DFT results

| Crystal | Case | Functional | Remark | Electromechanical coupling kt² [%] |
|---|---|---|---|---|
| Mg/Ge co-substituted wurtzite GaN with cation-site fractions of 12.5% Mg and 12.5% Ge | zero stress, one Ga36Mg6Ge6N48 special quasirandom structure (SQS) | r2SCAN+rVV10 | not checked against measurements | 2.1 |
| wurtzite Al0.75Sc0.25N with silicon substituted on 18.8% of cation sites and a compensating cation-vacancy concentration of 6.25% of cation sites | zero stress, one Al24Sc12Si9N48 special quasirandom structure (SQS) | HSE06 | the same calculation in r2SCAN+rVV10 missed its lab check | 20.6 |
| wurtzite-type Al0.75Sc0.25N containing O at 6.25% of anion sites and charge-balancing cation vacancies at 2.08% of cation sites | (0001) layer biaxially strained by +3%, one Al35Sc12N45O3 quasirandom cell, no configurational averaging | r²SCAN | the same calculation in r2SCAN+rVV10 missed its lab check | 27.0 |
| Mg/Ta co-substituted wurtzite AlN with cation-site fractions of 33.3% Mg and 16.7% Ta | zero stress, one Al24Mg16Ta8N48 special quasirandom structure (SQS) | r²SCAN | the same calculation in r2SCAN+rVV10 missed its lab check; functionals disagree widely | 31.2 |
| wurtzite-type Al0.67Sc0.33N containing O at 6.25% of anion sites and charge-balancing cation vacancies at 2.08% of cation sites | zero stress, one Al31Sc16N45O3 special quasirandom structure (SQS) | HSE06 | the same calculation in r2SCAN+rVV10 missed its lab check | 19.7 |
| Y-doped wurtzite Al0.75Sc0.25N with Y on 16.7% of cation sites | (0001) layer biaxially strained by +2%, one Al28Sc12Y8N48 quasirandom cell, no configurational averaging | r²SCAN | the same calculation in r2SCAN+rVV10 missed its lab check | 27.1 |
| Gd-doped wurtzite AlN with Gd on 16.7% of cation sites | (0001) layer biaxially strained by 0%, one Al40Gd8N48 quasirandom cell, no configurational averaging | r2SCAN+rVV10 | this method missed its lab check | 7.6 |
| Zn/Si co-substituted wurtzite GaN with cation-site fractions of 25% Zn and 25% Si | zero stress, one Ga24Zn12Si12N48 special quasirandom structure (SQS) | PBEsol | not checked against measurements | 1.6 |